First-principles data

substitutional fluorine impurity (F_O) in amorphous In2O3, oxygen position formerly bound to four indium atoms at 2.17, 2.18, 2.29 and 2.37 Å, Fermi level at the bottom of the conduction band, relative to half a molecule each of F2 and O2; HSE06 (relaxed in HSE06) (remark: a learned potential made the glass; not checked against measurements; one site in one model); formation energy of the defect in the +1 charge state: -2.21 eV; formation energy of the defect in the -1 charge state: 0.74 eV